DFT results

Within r2SCAN+rVV10//rev-vdW-DF2, Al(N(CH3)2)2(iPr-amd) adsorbed on Al/Co-terminated CoAl(110) (iPr-amd: N,N'-diisopropylacetamidinate) (remark: the same calculation in rev-vdW-DF2 missed its lab check on binding energies; the slab's lower magnetic state isn't used) is found to have an adsorption Gibbs free energy ΔG_ads(T, p) at T = 200 °C and p = 10 Pa, harmonic approximation of -0.24 eV, an adsorption Gibbs free energy ΔG_ads(T, p) at T = 300 °C and p = 10 Pa, harmonic approximation of 0.13 eV and an adsorption Gibbs free energy ΔG_ads(T, p) at T = 400 °C and p = 10 Pa, harmonic approximation of 0.50 eV. Within optB88-vdW//rev-vdW-DF2, Al(C₂H₅)₂Cl adsorbed on Al-terminated theta-CuAl₂(001) (remark: the same calculation in rev-vdW-DF2 missed its lab check on binding energies) is found to have an adsorption Gibbs free energy ΔG_ads(T, p) at T = 200 °C and p = 10 Pa, harmonic approximation of -0.24 eV, an adsorption Gibbs free energy ΔG_ads(T, p) at T = 300 °C and p = 10 Pa, harmonic approximation of 0.02 eV and an adsorption Gibbs free energy ΔG_ads(T, p) at T = 400 °C and p = 10 Pa, harmonic approximation of 0.29 eV. Within HSE06 (relaxed in HSE06), a V_O filled by two H in amorphous Ga₂O₃ (averaged across sites) (remark: a learned potential made the glass; not checked against measurements) is found to have an energy of reaction per H for incorporation of H from H₂ gas into the vacancy, q = 0 before and 0 after filling, E_F at CBM (negative = exothermic) of 0.27 eV and an energy of reaction per H for incorporation of H from H₂ gas into the vacancy, q = +2 before and 0 after filling, E_F at CBM (negative = exothermic) of -0.73 eV. Within a collision-limit estimate on ωB97M-V//PBE0-D3(BJ), the gas-phase reaction Cr(CO)5(thf) → Cr(CO)4(thf) + CO (thf: tetrahydrofuran) (remark: not checked against measurements) is found to have a common logarithm of an upper bound on the high-pressure-limit rate constant in s⁻¹ at 200 °C of 4.4, a common logarithm of an upper bound on the high-pressure-limit rate constant in s⁻¹ at 300 °C of 6.8 and a common logarithm of an upper bound on the high-pressure-limit rate constant in s⁻¹ at 400 °C of 8.5.